[HSE06 hybrid DFT] MgTiPdIn (P4mm): DOS within ~0.4 eV of EF = 0.496 states/eV per atom